Calculated properties

CuCdInS<sub>3</sub> (space group Cm); PET-OMAD-S (machine-learned potential); volume 22 Å³ per atom
LaCr<sub>2</sub>Si<sub>2</sub>C (space group P4/mmm), +0.5% uniaxial strain along [001]; SevenNet-0 (machine-learned potential); volume 15 Å³ per atom
SrIrFeGe<sub>2</sub> (space group I-4m2); MACE-MPA-0 (machine-learned potential); volume 19 Å³ per atom
Ca<sub>2</sub>LaAgF<sub>8</sub> (space group I4/mmm); DFT (PBEsol); volume 14 Å³ per atom
Y<sub>2</sub>Sb (space group P4/nmm); DFT (PBEsol); volume 27 Å³ per atom
BeZn<sub>2</sub>SeS<sub>2</sub> (space group P3m1); SOGGA11; volume 19 Å³ per atom
In<sub>4</sub>GaAl<sub>3</sub>P<sub>8</sub> (space group P-4m2); DFT (PBEsol); volume 23 Å³ per atom
In5PSb4 (space group Imm2); PET-MAD-S 1.6 (machine-learned potential); volume 33 Å³ per atom